Calculated properties

With r²SCAN+rVV10, we obtain for Mo substituting for Ti (site 1 of 2) in HfTiSi3Ge [Cm] (1 in 4) a density of electronic states g(E) within roughly 0.4 eV on either side of the Fermi level of 0.350 states/eV per atom.

With DFT-PBEsol, we obtain for Zn at the In position (ZnIn) (6-fold site) in spinel AgIn5S8 (10% Zn) a density of electronic states g(E) within roughly 0.4 eV on either side of the Fermi level of 0.193 states/eV per atom.

Calculations on O at the N position (ON) in δ′-dititanium nitride (1 in 10) with DFT-PBEsol yield a density of electronic states g(E) within roughly 0.4 eV on either side of the Fermi level of 0.476 states/eV per atom.

Calculations on 1T-tantalum disulfide [P-3m1, no. 164] with PBE+D3(BJ) yield a density of electronic states g(E) within roughly 0.4 eV on either side of the Fermi level of 0.439 states/eV per atom.

Calculations on a neutral C vacancy (VC) in hexagonal silicon carbide [P63/mmc, no. 194] (36-atom cell) with DFT-PBE (remark: doubtful) yield a density of electronic states g(E) within roughly 0.4 eV on either side of the Fermi level of 0.082 states/eV per atom.

Calculations on Ru substituting for Co (6-fold site) in Ti4Co7Ge6 [Im-3m] (14.3% Ru) with DFT (LDA) (remark: doubtful: the average over energy may be far from the value at the Fermi level itself, and can even change the other way) yield a density of electronic states g(E) within roughly 0.4 eV on either side of the Fermi level of 0.500 states/eV per atom.

Calculations on orthorhombic Co3NiSi8 [Pmmm, no. 47] with DFT (LDA) yield a density of electronic states g(E) within roughly 0.4 eV on either side of the Fermi level of 0.274 states/eV per atom.

Calculations on AuMg3 [P63/mmc] with DFT-PBE yield a density of electronic states g(E) within roughly 0.4 eV on either side of the Fermi level of 0.330 states/eV per atom.